{"compound": "YZrBi", "space_group": "I4/mmm", "method": "r2SCAN", "unit-cell edge length a [Å]": 4.334, "cell length c [Å]": 16.97}
{"compound": "InAlPAs", "space_group": "No. 31", "system": "(100) facet, 8.2 Å slab", "method": "r2SCAN", "mean distance to the closest neighbouring atom [Å]": 2.411, "extent of the slab's atomic coordinates along the surface normal [Å]": 6.644, "shortest nearest-neighbor distance [Å]": 2.313}
{"compound": "La2PdAu3Ge4", "space_group": "No. 115", "system": "gallium on the germanium site (Ga(Ge)) (site 2 of 3), substitution level 1/16", "method": "r²SCAN+SOC", "N(E) within ~0.4 eV of EF [states/eV per atom]": 0.410}
{"compound": "Cd5S3Se2", "space_group": "No. 71", "system": "(100) facet, 7.7 Å slab", "method": "r2SCAN", "mean distance to the closest neighbouring atom [Å]": 2.571, "extent of the slab's atomic coordinates along the surface normal [Å]": 6.307, "shortest nearest-neighbor distance [Å]": 2.536}
{"compound": "LaAuGa2Al4", "space_group": "No. 123", "system": "mercury on the gallium site (Hg(Ga)), substitution level 1/8", "method": "PBEsol", "N(E) within ~0.4 eV of EF [states/eV per atom]": 0.256}
{"compound": "GdH3", "space_group": "P-3c1", "system": "neutral H vacancy (12-fold site), 24-atom cell", "method": "PBEsol", "N(E) within ~0.4 eV of EF [states/eV per atom]": 0.200, "net μ_spin per cell [μ_B]": 42.8, "maximum spin magnetic moment on a single atom [μ_B]": 6.872}
{"compound": "β-cristobalite SiO2", "space_group": "I-42d", "system": "Cr substituting for Si, 1 in 16", "method": "r²SCAN+rVV10", "substitution energy [eV]": 3.86}
{"compound": "Y2CoNiSn", "space_group": "Pm", "method": "PBEsol", "volume per atom [Å^3/atom]": 19.5}
{"compound": "IrPdNi2Si2", "space_group": "P4mm", "system": "neutral Pd-on-Si antisite (next to 1 Ir, 4 Ni and 4 Pd), 24-atom cell", "method": "PBEsol+DMFT", "largest local d moment surviving at long times in the paramagnet [μ_B]": 0.135, "maximum instantaneous local moment of a d shell [μ_B]": 0.986}
{"compound": "Ti3Bi", "space_group": "No. 15", "method": "r2SCAN", "unit-cell edge length a [Å]": 11.99, "length of lattice vector b [Å]": 10.75, "cell length c [Å]": 5.311}
{"compound": "PbMnBr4", "space_group": "No. 10", "system": "sheet, 2-layer-thick film", "method": "r²SCAN+rVV10", "VBM depth below vacuum [eV]": 6.74}
{"compound": "BaCuSi", "space_group": "P4/nmm", "system": "neutral Si vacancy, 24-atom cell, from the pure elements", "method": "MACE-MPA-0 (machine-learned potential)", "E_form [eV]": 1.00}